formula	symmetry	case	theory	remark	result
alpha-N	Pa-3	at 3 GPa	HSE06+D3	doubtful: two programs disagree under rVV10	distance from nitrogen to the closest atom in its first coordination shell 1.100 Å; longest N–neighbour distance in the first coordination sphere 1.100 Å; ΔV/V0 -25.15 %
ScGaN2	Cm, monoclinic	uniaxially strained by +2% along [010], zero transverse strain	r2SCAN	-	calculated Eg 2.2 eV
CsRbH4P2	Pm, monoclinic	-	MACE-MPA-0+D3(BJ) (machine-learned potential)	doubtful: it relaxed to a cell whose proportions differ from the given one's by over 8%	E_form -0.4 eV/atom
defect chalcopyrite ZnAl2Te4	-	same cell size and shape as CdAl2Te4	LDA	doubtful	conduction-band effective mass 0.18 m₀
Mg4CuZn	I422	-	r2SCAN	-	basal-plane resistivity due to electron-phonon scattering at 300 K 5.396 μΩ·cm; phonon-limited resistivity along the c axis at 300 K 5.958 μΩ·cm; EPC constant λ 0.244; mean free path le of conduction electrons at 300 K 22.35 nm
Li2NaTa3O9	P-3m1, trigonal	-	DD-r2SCANH	-	calculated minimum direct energy gap 4.678 eV
Sr3MgO	Pm-3m	-	SevenNet-0 (machine-learned potential)	-	Poisson's ratio νH in the Hill approximation 0.315; vL (polycrystal) 4.032 km s⁻¹; speed of sound (shear waves, polycrystal) 2.097 km s⁻¹; Debye temperature (elastic) 226.2 K
YGeBi	Cmcm	-	SevenNet-l3i5 (machine-learned potential)	-	E_form -0.6 eV/atom